Q: What does optB88-vdW give for orthorhombic silver lithium tantalum sulfide (AgLiTa<sub>2</sub>S<sub>6</sub>) [#65]?
A: The E<sub>form</sub> is -1.0 eV atom⁻¹.

Task: estimate the PBE+D3(BJ) result for tetragonal potassium rubidium tin iodide (KRbSn<sub>2</sub>I<sub>6</sub>) [#123].
Answer: E<sub>form</sub> -1.1 eV atom⁻¹

Q: What does PET-OMat-S (machine-learned potential) give for hexagonal tantalum molybdenum nitride (TaMoN<sub>2</sub>) [#187]?
A: The E<sub>form</sub> is -0.8 eV atom⁻¹.

Q: What does DFT-PBEsol give for hexagonal NbN (niobium mononitride) [#186]?
A: The E<sub>form</sub> is -0.9 eV atom⁻¹.
When NbN (phase not stated) is measured, the formation enthalpy is -56.2 kcal/mol (298 K).

Q: What does DFT (LDA) give for trigonal cadmium zinc oxide (CdZnO<sub>2</sub>) [#156] (remark: doubtful: it includes the strain energy of another functional's geometry)?
A: The E<sub>form</sub> is -1.5 eV atom⁻¹.

Q: What does MACE-MPA-0 (machine-learned potential) give for orthorhombic PtCu intermetallic [#65]?
A: The E<sub>form</sub> is -0.1 eV atom⁻¹.

Q: What does DFT-PBE give for Ge11Si [Cm] (remark: doubtful: it includes the strain energy of another functional's geometry)?
A: The E<sub>form</sub> is 0.0 eV atom⁻¹.

Q: What does r²SCAN+rVV10 give for tetragonal strontium zirconium titanium oxide (Sr<sub>2</sub>ZrTiO<sub>6</sub>) [#99]?
A: The E<sub>form</sub> is -3.5 eV atom⁻¹.